Calculations on a complex of H in an interstitial position and a N vacancy in wurtzite AlN [P63mc] (charge -1, C1 but nearly Cs symmetry, local vibrational mode: the 3rd highest of 3) with RPBE at r2SCAN's lattice yield an ω_harm of 1127 cm⁻¹. With r2SCAN meta-GGA, we obtain for an In atom (bonded to 5 O; to 6 O without the defect; 3.11 Å from the defect) at interstitial H (charge -1; as a hydroxyl; nearest metals Zn at 2.5 Å, In at 2.7 Å, In at 2.9 Å, In at 2.9 Å and In at 3.1 Å) in amorphous indium zinc oxide with an atomic In:Zn ratio of 5:1 (remark: such values missed their lab check, which had only other elements; a learned potential made the glass; it may ionize in a larger cell; metals trap two of the electrons, and in HSE06 such forms are almost never as stable as charge +1; includes a lasting rearrangement of the glass) a ¹¹⁵In NQCC (C_Q) of -262 MHz and a quadrupolar asymmetry parameter ηQ of 0.79. With r2SCAN+rVV10, we obtain for the reaction Si-H + HBr → Si-Br + H2 of one molecule with one Si-H bond in a-Si:H with 10 at.% H (H12Si108 model) (at one 1.5 Å bond picked as typical, with the attacked Si bonded to H at 1.50, Si at 2.38, Si at 2.39 and Si at 2.41 Å, and the leaving H to 1 Si, at the transition state) (remark: a learned potential made the glass) a net charge on the attacked Si by Bader partitioning of 0.14 e, a Bader charge on the leaving H atom of -0.09 e, a Bader effective charge of the Br atom originating from the molecule of -0.57 e and a Bader effective charge of the H atom that undergoes transfer of -0.04 e. With harmonic transition-state theory on rev-vdW-DF2, we obtain for the dissociative step O2* → 2 O* on the Ru(0001) slab precovered to 1.3 hfac nm⁻² (1.59 nm² cell, hfac: hexafluoroacetylacetonate) (remark: this method missed its lab check on clean surfaces' barriers; no saddle was found on the path) a 300 °C reverse rate constant per site at unit coverages, log10(k/s⁻¹) of -21.5. With r2SCAN+rVV10, we obtain for sphalerite-type AlN with Ga and La occupying 8.33% and 8.33% of the cation sublattice, respectively (fully relaxed, single Al40Ga4La4N48 SQS) a V per cation of 22.37 Å^3. Calculations on γ-InSe (R3m) with 6.25 at.% of the Se sublattice occupied by As (1.1×10^21 cm^-3) (bulk layered crystal, periodic neutral dopants, site beside 3 In (lower half of its layer, along z), undoped r2SCAN+rVV10 lattice, site symmetry 3m, no SOC) with LAK on r2SCAN+rVV10 geometries (remark: not checked against measurements; another form is close in energy, and other methods may prefer it) yield a distance of EF below the VB edge of 0.320 eV and an energy difference between the conduction band edge and the Fermi level (Ec − EF) of 1.314 eV. With harmonic transition-state theory on r2SCAN+rVV10//rev-vdW-DF2, we obtain for hydrogen loss from adsorbed CH3OH (CH3OH* → CH3O* + H*) on the Ir(211) slab carrying 1.6 preadsorbed C5H4Me groups per nm² (1.82 nm² of surface per periodic cell) (remark: the same calculation in rev-vdW-DF2 missed its lab check on clean surfaces' barriers) a log10 k_fwd (s⁻¹) at 200 °C of 9.3, a log10 k_fwd (s⁻¹) at 300 °C of 9.9, a log10 k_fwd (s⁻¹) at 400 °C of 10.4 and a 300 °C reverse rate constant per site at unit coverages, log10(k/s⁻¹) of 1.8. Calculations on a complex of H in an interstitial position and a Mg-for-Zr substitution in m-ZrO2 (charge 0, spin 1/2, about C1 symmetry, nucleus: Mg with 6 O at 2.05 to 2.35 Å and 1 H at 2.12 Å, part of the defect, 2.56 Å from the atom with the most spin) with HSE06 hybrid DFT (remark: this charge is never the stable one; the isotropic part lacks core polarization) yield a ²⁵Mg A-tensor eigenvalue closest to zero of 1.46 MHz, a ²⁵Mg HFC principal component Aii (middle in magnitude) of 2.21 MHz and a largest-magnitude ²⁵Mg A-tensor eigenvalue of 2.22 MHz. With r2SCAN meta-GGA, we obtain for a Ga atom (neighbours O at 1.83, 1.86 and 1.92 Å; H at 1.54 Å; nearest metal In at 3.09 Å; 1.54 Å from the defect) at an O vacancy holding two H (charge 0; as two H on metals; the missing O was bonded to 2 Ga and 1 Zn; nearest metals Ga at 1.7 Å, Zn at 2.6 Å, Ga at 2.6 Å, Ga at 3.1 Å and Ga at 3.1 Å) in amorphous In-Ga-Zn-O (In:Ga:Zn = 1:2:1) (remark: not checked against measurements; a learned potential made the glass; includes a lasting rearrangement of the glass; with the core hole its sign may differ) an initial-state Ga 1s binding energy relative to the average for gallium in the defect-free film of 0.25 eV and a Ga 1s binding energy shift in the initial-state approximation, relative to the same atom without the defect of 0.25 eV. With HSE06 ΔSCF, we obtain for an added F atom (bonded to 2 Al at 1.78 to 1.87 Å with an angle of 132°; 1.8 Å into the amorphous Al2O3 from the interface) at an O vacancy with added F (charge +1; 1.8 Å into the amorphous Al2O3 from the interface) in a stack of a-Al2O3-coated a-In3GaZn2O8 (remark: atoms' shifts narrowly missed their lab check; one small model of the interface; includes a wider rearrangement of the stack) a core-level F 1s binding energy (on a scale that puts the mean O 1s line of the amorphous Al2O3 at 531 eV, calibrated to one measured line of each element) of 687.00 eV. With LAK on r2SCAN geometries, we obtain for an O vacancy holding one H (charge 0; as H on metal; the missing O was bonded to 3 Ga; nearest metals Ga at 1.8 Å, Ga at 1.9 Å, Ga at 2.5 Å, Ga at 3.0 Å and Zn at 3.0 Å) in amorphous gallium zinc oxide with an atomic Ga:Zn ratio of 5:1 (remark: not checked against measurements; a learned potential made the glass; this form is never the stable one in HSE06) a second-moment width √M2 of the full In, Ga and H ESR hyperfine envelope of 66.1 mT, a square root of the second central moment of the full EPR spectrum due to In, Ga and H hyperfine interactions without the nucleus contributing most of 22.9 mT and a participation ratio P of the spin distribution (~170-atom cell, whole cell = 1) of 0.042. Calculations on Cu on Ti's site in tetragonal SrTiO3 [I4/mcm] (net spin 0 μB at charge +1 and 1 μB at charge 0) with DD-r2SCAN (remark: a lower electronic state was found; depends on the cell's size; may include a distortion of the host itself; such values missed their lab check) yield a relaxation energy in charge state +1, from the equilibrium geometry of charge state 0 of 1.14 eV, a Huang–Rhys factor in charge state +1, starting from the geometry of charge state 0 of 29, an effective phonon energy at charge +1, +1/0 configuration coordinate of 32 meV, a relaxation energy in charge state 0, from the equilibrium geometry of charge state +1 of 1.37 eV, a Huang–Rhys factor in charge state 0, starting from the geometry of charge state +1 of 30 and an effective phonon energy at charge 0, +1/0 configuration coordinate of 40 meV.